Calculated properties

bare Mo(110) vs. amorphous Si<sub>3</sub>N<sub>4</sub>, NH<sub>2</sub> and NH densities 4.3 and 4.3 nm⁻², initial uptake of bis(ethylbenzene)molybdenum after the inhibitor acetylacetone (enol) (100 Pa; a full layer wherever it stays), precursor at 10 Pa by transition-state theory on optB88-vdW//r2SCAN+rVV10 (no better than guessing on published processes) (remark: r2SCAN+rVV10 missed its lab check on sticking probabilities; first steps on ideal surfaces, not a film's selectivity; one patch of a glass that a learned potential made; the slab has a lower form; this approach missed its lab check on selectivity; uptake on Mo(110) is rough; uptake on Si3N4 is rough) -> decadic logarithm of the uptake rate ratio r(Mo(110))/r(Si<sub>3</sub>N<sub>4</sub>) at 150 °C -2.5, decadic logarithm of the uptake rate ratio r(Mo(110))/r(Si<sub>3</sub>N<sub>4</sub>) at 250 °C -1.2, decadic logarithm of the uptake rate ratio r(Mo(110))/r(Si<sub>3</sub>N<sub>4</sub>) at 350 °C -0.3